First-principles data

orthorhombic SrCaSn [No. 62], (201) surface | r²SCAN+rVV10 | γ_surf: 0.83 J/m^2
BaSr3O4 [Pm-3m] | HSE06 | calculated minimum direct band gap: 3.93 eV | calculated E_gap with SO coupling: 3.81 eV